Formula & Symmetry & Theory & Harmonic mean of the directional hole effective masses [m_0] \\
\hline
Mg₆GeO₈ & Fm3̄m, no. 225 & DFT-LDA & 2.366 \\
ordered CdGe₀.₅Si₀.₅N₂ & I4̄2m, no. 121 & MS-B86bl & 1.444 \\